DFT results

Calculations on Li2Si (space group R-3m) (temperature: 1300, phases: crystal) with r2SCAN+rVV10 yield an AIMD crystal volume at 1300 K of 18.55 Å3/atom.